Calculated properties

* Mn-Fe-Pt compound Mn₃FePt₁₂ [P4/mmm, No. 123]: r²SCAN calculated VBM–CBM gap 0.00 eV
* barium palladium germanide Ba₂PdGe [R3m, No. 160]: HSE06 calculated VBM–CBM gap 0.00 eV
* Tm5Ru2O12 [C2/m]: HSE06 (remark: 4f levels left out) calculated VBM–CBM gap 2.35 eV
* scandium americium tantalum oxide ScAm₂TaO₇ [Imma, No. 74]: HSE06 calculated VBM–CBM gap 2.49 eV
* AgPtH2Cl8 [C2/m]: HSE06 calculated VBM–CBM gap 1.13 eV
* potassium rhenium hydride K₃ReH₆ [Fm3̄m, No. 225]: r²SCAN calculated VBM–CBM gap 0.52 eV
* Na₂VSiO₄(CO₃) [P2₁/m, No. 11]: HSE06 calculated VBM–CBM gap 2.89 eV
* bixbyite scandium oxide: HSE06 calculated VBM–CBM gap 5.69 eV [measured: band gap 5.7 eV]
* Na₂H₂Se [C2/c, No. 15]: HSE06 calculated VBM–CBM gap 4.20 eV
* C₇H₉LiO₉S [P1̄, No. 2]: HSE06 calculated VBM–CBM gap 4.01 eV
* calcium bismuth iodide Ca₃BiI₃ [Pm3̄m, No. 221]: HSE06 calculated VBM–CBM gap 1.99 eV
* Ni₂CoMn₃(PO₄)₆ [P1, No. 1]: HSE06 calculated VBM–CBM gap 2.08 eV